Calculated properties

hexagonal YAl3C3 [P63/mmc], Ge replacing Al (3-fold site), 1 in every 24 substituted
functional: SG4
substitution energy: 1.28 eV

orthorhombic Ag2BiSbSe4 [Imma], Te replacing Se (next to 3 Ag, 1 Bi and 2 Sb), 1 in every 16 substituted
functional: r²SCAN+SOC
remark: doubtful: it includes the strain energy of another functional's geometry
substitution energy: 0.32 eV

cubic magnesium silicide, Se replacing Si, 1 in every 16 substituted
functional: vdW-DF
remark: doubtful: it includes the strain energy of another functional's geometry
substitution energy: -0.81 eV

PtPd2Al [I4/mcm], Mn substituting for Pt, 1 in 8
functional: PBEsol
substitution energy: 0.60 eV

TiAl3-type Pd3In, Fe replacing Pd (site 2 of 2), 1 in every 24 substituted
functional: r2SCAN
remark: doubtful
substitution energy: 0.90 eV

cubic Y4O [Pm-3m], Cl replacing O, 1 in every 8 substituted
functional: PBEsol
substitution energy: 2.60 eV

FeGa3 [P42/mnm], Hf substituting for Ga (2-fold site), 1 in 24
functional: MACE-MPA-0 (machine-learned potential)
substitution energy: 0.32 eV

hexagonal HfNb2N3 [P-6m2], H replacing N (site 1 of 3), 1 in every 24 substituted
functional: PET-OMat-S (machine-learned potential)
substitution energy: 2.48 eV

tetragonal TiRh3In2 [P4/mmm], Nb replacing Ti, 1 in every 4 substituted
functional: SevenNet-0 (machine-learned potential)
substitution energy: 1.24 eV

triclinic K2MnHgCl6 [P-1], I replacing Cl (site 2 of 3), 1 in every 18 substituted
functional: PBEsol
remark: not the ground state
substitution energy: 0.68 eV

Hf4ZnGeC2 [P-6m2], Ta substituting for Hf (site 2 of 2), 1 in 16
functional: PET-MAD-S 1.6 (machine-learned potential)
substitution energy: 0.34 eV

orthorhombic PbN2S2 [P212121], Se replacing S (1-fold site), 1 in every 16 substituted
functional: r2SCAN
remark: doubtful: it includes the strain energy of another functional's geometry
substitution energy: 0.14 eV

tetragonal MgCo2P2 [I4/mmm], Fe replacing Co, 1 in every 10 substituted
functional: LDA
remark: doubtful: it includes the strain energy of another functional's geometry
substitution energy: -0.05 eV

CaCo6As4 [P-6m2], Ni substituting for Co (11-fold site), 1 in 18
functional: HSE06
remark: doubtful: the cells may differ in a second way, such as a distortion that only some of them made, so their differences needn't come from the stated change
substitution energy: -0.66 eV

MgGa2Te4 [I-4], Bi substituting for Mg, 1 in 5
functional: PBEsol
substitution energy: 2.62 eV

Mg2ScWO6 [R3], Sr substituting for Mg (site 2 of 2), 1 in 8
functional: HSE06
remark: doubtful: it includes the strain energy of another functional's geometry
substitution energy: 0.23 eV